| compound | space group | case | functional | remark | result |
|---|---|---|---|---|---|
| orthorhombic calcium metaplumbate | - | (001) surface plane, thickness t = 8.5 Å | MS0 | - | calculated smallest direct gap 0.930 eV |
| Sr2Zn4AlSn3 | P-4m2, #115 | - | HSE06 hybrid DFT | - | calculated band gap E_g 0.00 eV |
| Hf3Si | Pm-3m, #221 | (111) surface plane, thickness t = 4.9 Å | HSE06 hybrid DFT | doubtful: it includes the strain energy of another functional's geometry | surface energy 1.80 J m-2 |
| LaRuSi2 | P21/m | Pd substituting for Ru, 1 in 8 | HSE12s | - | D(E) averaged from about 0.4 eV below to about 0.4 eV above E_F 0.296 states/eV per atom |
| SmTiGe | I4/mmm, #139 | (100) surface plane, thickness t = 4.0 Å | DFT (PBEsol) | - | magnetization M 2.38 μB/atom |
| Ba2MnO3 | C2/c, #15 | S_O center (site 2 of 4), on 1 of 12 sublattice sites | MGGAC | not the ground state | total spin moment per cell 20 μB; largest local spin magnetic moment μ_spin 4.398 μB |
| Cs2MoBr6 | Fm-3m, #225 | - | r2SCAN+rVV10 | - | D(E) averaged from about 0.4 eV below to about 0.4 eV above E_F 0.429 states/eV per atom; degree of spin polarisation around E_F 99.86 %; largest local spin magnetic moment μ_spin 1.705 μB |
| MgPt4NiPd3 | Fmm2, #42 | - | HSE06 hybrid DFT | doubtful | mean atomic volume 14.8 Å^3/atom |
| ZrTiSi | I4/mmm, #139 | (001) surface plane, thickness t = 22.0 Å | DFT (PBEsol) | - | D(E) averaged from about 0.2 eV below to about 0.2 eV above E_F 1.058 states/eV per atom |
| TiSe2O6 | R3 | Bi substituting for Ti, 1 in 4 | r2SCAN+D3(BJ) | doubtful | c-axis lattice parameter 18.97 angstrom |
| NiAgAl3 | R3m, #160 | (11-20) surface plane, thickness t = 5.7 Å | DFT (PBEsol) | - | D(E) averaged from about 0.2 eV below to about 0.2 eV above E_F 0.631 states/eV per atom |
| CdHg3S2Te2 | Amm2, #38 | neutral Hg_Cd center, vs. pure elements, 32 atoms/cell | r2SCAN+SOC | doubtful: it includes the strain energy of another functional's geometry | ΔE_f 0.86 eV |
| Sn2Ge3SeTe4 | Imm2, #44 | (100) surface plane, thickness t = 8.4 Å | DFT (PBEsol) | - | calculated band gap E_g 0.26 eV |
| Ca2MgAg3 | P-3m1, #164 | (10-10) surface plane, thickness t = 13.0 Å | HSEsol | - | calculated band gap E_g 0.00 eV |
| Ba2SbSnP | P21/m | - | PET-OMat-S (machine-learned potential) | doubtful: it relaxed to a cell whose proportions differ from the given one's by over 8% | incompressibility 25 GPa |
| HgC4N2H4Br2 | C2/m | (100) surface, 17.9 Å film | r2SCAN meta-GGA | - | surface energy 0.06 J m-2 |